crystal	symmetry	system	theory	result
Sn5Ge7Si4	P3m1	Pb_Sn (next to 3 Si and 1 Sn), on 1 of 15 sublattice sites	LDA	computed energy of the lowest unoccupied state relative to the highest occupied state 0.000 eV
SnSi10C	Pm	-	HSE06	computed energy of the lowest unoccupied state relative to the highest occupied state 0.030 eV
Na2FeBr4	Cmmm	Se_Br (4-fold site), on 1 of 16 sublattice sites	HSE06	computed energy of the lowest unoccupied state relative to the highest occupied state 1.941 eV; cell spin magnetic moment 17 Bohr magnetons; max. atomic spin moment ms 3.863 Bohr magnetons
GaAl2AsSb2	P3m1	Sn_As (next to 4 Al), on 1 of 8 sublattice sites	PBEsol	computed energy of the lowest unoccupied state relative to the highest occupied state 0.000 eV
hexagonal GST147	P-3m1	-	rev-vdW-DF2	computed energy of the lowest unoccupied state relative to the highest occupied state 0.104 eV
CaF2	Fm-3m	Pd substituting for Ca, 1 in 8	HSE06	computed energy of the lowest unoccupied state relative to the highest occupied state 3.859 eV; cell spin magnetic moment 2 Bohr magnetons; max. atomic spin moment ms 1.633 Bohr magnetons
Pb2Sn4S3Se3	P2/m	-	BEEF-vdW	computed energy of the lowest unoccupied state relative to the highest occupied state 0.000 eV
CrN2	P-6m2	neutral Cr vacancy, 36-atom cell	r2SCAN+rVV10	computed energy of the lowest unoccupied state relative to the highest occupied state 0.000 eV
Al7P6As	Imm2	Mg_Al (site 1 of 4), on 1 of 14 sublattice sites	DD-RSH-CAM	computed energy of the lowest unoccupied state relative to the highest occupied state 0.000 eV
Ga7As2Sb5	Cm	Ge_Sb (site 5 of 5), on 1 of 15 sublattice sites	HSE06	computed energy of the lowest unoccupied state relative to the highest occupied state 0.000 eV
beta-CuCNS	P63mc	W_Cu, on 1 of 8 sublattice sites	HSE06	computed energy of the lowest unoccupied state relative to the highest occupied state 0.948 eV; cell spin magnetic moment 0.997 Bohr magnetons; max. atomic spin moment ms 0.371 Bohr magnetons
Ba2Mg2Sb2O	P63/mmc	V_O[0], periodic cell with 42 atoms	WC	computed energy of the lowest unoccupied state relative to the highest occupied state 0.344 eV